Simulation summary

hexagonal Co (P6_3/mmc), freestanding 0.49 nm thick membrane with (11-20) surface orientation, made, 4 atomic layers / r2SCAN on rescaled PBEsol geometries / largest atomic magnetic moment 2.02 μB / lowest atomic magnetic moment (negative if opposed to the largest) 1.82 μB / net sum of the atomic magnetic moments (per 8-atom cell) 15.36 μB
Nb (Im-3m), free-standing 0.75 nm diameter [111] nanowire, 7 atoms per repeat / PBEsol on rescaled r2SCAN geometries / largest atomic magnetic moment 0.14 μB / lowest atomic magnetic moment (negative if opposed to the largest) -0.03 μB / net sum of the atomic magnetic moments (per 7-atom cell) 0.81 μB
hexagonal Os (P6_3/mmc), freestanding 0.55-nm-diameter nanowire oriented along the [10-10] direction, 8 atoms per repeat / PBEsol on rescaled r2SCAN geometries (remark: functionals differ widely on its moments; its moments gain little, and may vanish with more k-points) / largest atomic magnetic moment 0.00 μB
cubic Rh (Fm-3m), freestanding 0.66 nm thick membrane with (111) surface orientation, made, 3 atomic layers, with 8 H atoms/nm² adsorbed in an ordered layer on the top face / PBEsol on rescaled r2SCAN geometries (remark: functionals differ widely on its moments) / largest atomic magnetic moment 0.00 μB
cubic Pt (Fm-3m), freestanding 0.42 nm thick membrane with (110) surface orientation, made, 3 atomic layers / RPBE on rescaled PBEsol geometries / largest atomic magnetic moment 0.53 μB / lowest atomic magnetic moment (negative if opposed to the largest) 0.21 μB / net sum of the atomic magnetic moments (per 3-atom cell) 1.27 μB
hexagonal Ru (P6_3/mmc), freestanding 0.44-nm-diameter nanowire oriented along the [2-1-10] direction, 3 atoms per repeat / r²SCAN (remark: magnetic here, unlike the bulk, perhaps spuriously) / largest atomic magnetic moment 1.26 μB / lowest atomic magnetic moment (negative if opposed to the largest) 0.62 μB / net sum of the atomic magnetic moments (per 3-atom cell) 2.50 μB
cubic AlRu (Pm-3m), freestanding 1.47-nm-diameter nanowire oriented along the [100] direction, 38 atoms per repeat, as Al19Ru19 / PBEsol on rescaled r2SCAN geometries (remark: functionals differ widely on its moments) / largest atomic magnetic moment 0.00 μB
cubic AlCo (Pm-3m), freestanding 0.84-nm-diameter nanowire oriented along the [111] direction, 24 atoms per repeat, as Al12Co12 / GGA-PBEsol / largest atomic magnetic moment 0.69 μB / lowest atomic magnetic moment (negative if opposed to the largest) -0.02 μB / net sum of the atomic magnetic moments (per 24-atom cell) 5.98 μB
tetragonal NbAs (I4_1md), freestanding 1.77 nm thick membrane with (001) surface orientation, made, 12 atomic layers, unlike faces with the top one Nb-terminated, with 8.3 H atoms/nm² adsorbed in an ordered layer on the top face / RPBE on rescaled r2SCAN geometries (remark: functionals differ widely on its moments) / largest atomic magnetic moment 0.00 μB
cubic Ir (Fm-3m), freestanding 0.68 nm thick membrane with (110) surface orientation, made, 5 atomic layers, with 9.5 F atoms/nm² adsorbed in an ordered layer on the top face / r²SCAN (remark: magnetic here, unlike the bulk, perhaps spuriously; functionals differ widely on its moments) / largest atomic magnetic moment 0.58 μB / lowest atomic magnetic moment (negative if opposed to the largest) 0.01 μB / net sum of the atomic magnetic moments (per 6-atom cell) 1.05 μB
TiN (Fm-3m), free-standing 0.94 nm diameter [111] nanowire, 54 atoms per repeat, as Ti27N27 / RPBE on rescaled r2SCAN geometries (remark: functionals differ widely on its moments) / largest atomic magnetic moment 0.32 μB / lowest atomic magnetic moment (negative if opposed to the largest) -0.02 μB / net sum of the atomic magnetic moments (per 54-atom cell) 3.93 μB
orthorhombic RhSi (Pnma), freestanding 0.32 nm thick membrane with (001) surface orientation, made, 4 atomic layers, both faces Si-terminated and cut 0.93 Å above the next Rh layer / PBEsol on rescaled r2SCAN geometries (remark: the relaxation wasn't fully converged; functionals differ widely on its moments) / largest atomic magnetic moment 0.00 μB
RhAl (Pm-3m), free-standing 3.13 nm thick (100) film, 21 atomic layers, both faces Al-terminated / r²SCAN (remark: magnetic here, unlike the bulk, perhaps spuriously) / largest atomic magnetic moment 0.27 μB / lowest atomic magnetic moment (negative if opposed to the largest) -0.27 μB / net sum of the atomic magnetic moments (per 21-atom cell) 0.00 μB
hexagonal WC (P-6m2), freestanding 1.77 nm thick membrane with (10-10) surface orientation, made, 14 atomic layers, unlike faces with the top one C-terminated / r²SCAN (remark: magnetic here, unlike the bulk, perhaps spuriously; functionals differ widely on its moments; another spin state competes) / largest atomic magnetic moment 0.20 μB / lowest atomic magnetic moment (negative if opposed to the largest) -0.04 μB / net sum of the atomic magnetic moments (per 14-atom cell) 0.18 μB
cubic Ta (Im-3m), freestanding 0.79-nm-diameter nanowire oriented along the [100] direction, 9 atoms per repeat / PBEsol on rescaled r2SCAN geometries (remark: functionals differ widely on its moments; its moments gain little, and may vanish with more k-points) / largest atomic magnetic moment 0.00 μB
hexagonal TaN (P-6m2), freestanding 1.76 nm thick membrane with (11-20) surface orientation, made, 12 atomic layers / PBEsol on rescaled r2SCAN geometries / largest atomic magnetic moment 0.25 μB / lowest atomic magnetic moment (negative if opposed to the largest) 0.00 μB / net sum of the atomic magnetic moments (per 24-atom cell) 0.64 μB
TiSi2 (Fddd), free-standing 0.21 nm thick (001) film, with a the shortest axis and c the longest, 1 atomic layer / PBEsol on rescaled r2SCAN geometries / largest atomic magnetic moment 1.18 μB / lowest atomic magnetic moment (negative if opposed to the largest) 0.02 μB / net sum of the atomic magnetic moments (per 3-atom cell) 1.22 μB
cubic Si (Fd-3m), (111) cleavage through a layer of interstitial H, 3.9 H per nm² or 1 per 2 primitive cells of the plane, neutral cell, cut between atomic planes 2.36 Å apart / r²SCAN / largest atomic magnetic moment (at a rigid opening of 0.45 Å) 0.16 μB / largest atomic magnetic moment (at a rigid opening of 0.65 Å) 0.20 μB / largest atomic magnetic moment (at a rigid opening of 0.9 Å) 0.22 μB / largest atomic magnetic moment (at a rigid opening of 1.4 Å) 0.22 μB / largest atomic magnetic moment (at a rigid opening of 2.2 Å) 0.25 μB / largest atomic magnetic moment (rigidly separated, far apart) 0.26 μB
tetragonal AlTi (P4/mmm), freestanding 0.85-nm-diameter nanowire oriented along the [100] direction, indices of the four-atom cell, 14 atoms per repeat, as Al7Ti7 / PBEsol on rescaled r2SCAN geometries / largest atomic magnetic moment 1.19 μB / lowest atomic magnetic moment (negative if opposed to the largest) -0.72 μB / net sum of the atomic magnetic moments (per 14-atom cell) 2.02 μB
orthorhombic TiSi (Pnma), freestanding 0.76-nm-diameter nanowire oriented along the [100] direction, 20 atoms per repeat, as Ti10Si10 / r²SCAN (remark: magnetic here, unlike the bulk, perhaps spuriously; functionals differ widely on its moments) / largest atomic magnetic moment 0.78 μB / lowest atomic magnetic moment (negative if opposed to the largest) -0.20 μB / net sum of the atomic magnetic moments (per 20-atom cell) 2.64 μB
cubic CoSi (P2_13), freestanding 0.22 nm thick membrane with (100) surface orientation, made, 4 atomic layers, both faces Co/Si-terminated and cut 0.87 Å above the next Co/Si layer / r²SCAN (remark: the relaxation wasn't fully converged; magnetic here, unlike the bulk, perhaps spuriously; functionals differ widely on its moments) / largest atomic magnetic moment 1.20 μB / lowest atomic magnetic moment (negative if opposed to the largest) -0.04 μB / net sum of the atomic magnetic moments (per 4-atom cell) 2.32 μB
cubic AlIr (Pm-3m), freestanding 0.21 nm thick membrane with (110) surface orientation, made, 1 atomic layer / r²SCAN (remark: magnetic here, unlike the bulk, perhaps spuriously) / largest atomic magnetic moment 0.71 μB / lowest atomic magnetic moment (negative if opposed to the largest) -0.02 μB / net sum of the atomic magnetic moments (per 2-atom cell) 0.69 μB
Al3Sc (Pm-3m), free-standing 0.78 nm diameter [111] nanowire, 20 atoms per repeat, as Al15Sc5 / r²SCAN (remark: magnetic here, unlike the bulk, perhaps spuriously; another spin state competes) / largest atomic magnetic moment 0.03 μB / lowest atomic magnetic moment (negative if opposed to the largest) 0.00 μB / net sum of the atomic magnetic moments (per 20-atom cell) 0.07 μB
cubic Cu (Fm-3m), brittle cleavage along a (111) sheet of Mn solutes occupying Cu lattice sites, 4.52 Mn per nm² or 1 per 4 primitive cells of the plane, neutral cell, cut between atomic planes 2.06 Å apart / r²SCAN / largest atomic magnetic moment (at a rigid opening of 0.25 Å) 3.88 μB / largest atomic magnetic moment (at a rigid opening of 0.45 Å) 3.91 μB / largest atomic magnetic moment (at a rigid opening of 0.49 Å) 3.91 μB / largest atomic magnetic moment (at a rigid opening of 0.65 Å) 3.93 μB / largest atomic magnetic moment (at a rigid opening of 0.9 Å) 3.94 μB / largest atomic magnetic moment (at a rigid opening of 1.4 Å) 3.95 μB
NiSi (Pnma), free-standing 0.8 nm diameter [010] nanowire, 14 atoms per repeat, as Ni7Si7 / r²SCAN (remark: partly reconstructed from the ideal cut; magnetic here, unlike the bulk, perhaps spuriously; functionals differ widely on its moments; its moments gain little, and may vanish with more k-points) / largest atomic magnetic moment 0.15 μB / lowest atomic magnetic moment (negative if opposed to the largest) 0.00 μB / net sum of the atomic magnetic moments (per 14-atom cell) 0.41 μB
tetragonal TaAs (I4_1md), freestanding 1.17 nm thick membrane with (001) surface orientation, made, 8 atomic layers, unlike faces with the top one Ta-terminated / RPBE on rescaled r2SCAN geometries (remark: a lower magnetic state may have been missed) / largest atomic magnetic moment 0.73 μB / lowest atomic magnetic moment (negative if opposed to the largest) -0.02 μB / net sum of the atomic magnetic moments (per 8-atom cell) 0.78 μB